Calculated properties

According to r2SCAN, a dilute Zr solute in Y3Mg7Ru [P63/mmc] (remark: it replaces Y) has a dissolution energy at saturation of 0.92 eV and a misfit volume ΔV of -7.8 Å³ per solute atom.

According to r2SCAN, a dilute Sn solute in L10 NiPt [P4/mmm] (remark: it replaces Ni) has a dissolution energy at saturation of 0.47 eV and a misfit volume ΔV of 9.8 Å³ per solute atom.

According to r2SCAN, a dilute As dopant in Y5Ge3 [P63/mcm] (remark: it replaces Ge) has a dissolution energy at saturation of 0.22 eV and a misfit volume ΔV of -2.6 Å³ per solute atom.

According to r2SCAN, a dilute Ir dopant in Ti8GeSi7 [P-1] (remark: it replaces Ge) has a dissolution energy at saturation of 1.88 eV and a misfit volume ΔV of 4.0 Å³ per solute atom.

According to r2SCAN, a dilute W dopant in SrRuO3 [Pnma] (remark: it replaces Ru) has a dissolution energy at saturation of 0.66 eV and a misfit volume ΔV of 2.9 Å³ per solute atom.

According to r2SCAN+rVV10, a dilute Hf dopant in cubic CaAuBi (remark: it replaces Ca) has a dissolution energy at saturation of 1.51 eV and a misfit volume ΔV of -4.1 Å³ per solute atom.

According to r2SCAN, a dilute oxygen atom occupying a carbon lattice site in Cr3C [Pnma] has a dissolution energy at saturation of 3.45 eV and a misfit volume ΔV of 3.2 Å³ per solute atom.

At the r2SCAN+rVV10 level, a dilute Ir dopant in insizwaite (PtBi2) (remark: it replaces Pt) shows a dissolution energy at saturation of 0.18 eV and a misfit volume ΔV of -3.6 Å³ per solute atom.